DFT results

Y4Si2O7S3 (space group I41/amd), electrons by r²SCAN+SOC → Seebeck coefficient at 300 K and a carrier concentration of 1e+21 cm⁻³ -18 μV K⁻¹
monoclinic InBiTe₃ (space group P2₁/m), p-type carriers by r²SCAN+SOC (remark: The undoped crystal's own electrons and holes change the coefficient by 10 μV/K or more up to 10¹⁹ per cm³ at 300 K, up to 10²⁰ at 600 K and up to 10²⁰ at 900 K, and the second set's often at heavier doping and lower temperature too. Those values, of which some even have their sign reversed, hang on the gap, and on giving electrons and holes the same relaxation time. r2SCAN usually makes a gap too narrow. HSE06 gives these bands a gap of 0.24 eV) → Seebeck coefficient at 300 K and a carrier concentration of 1e+18 cm⁻³ -8 μV K⁻¹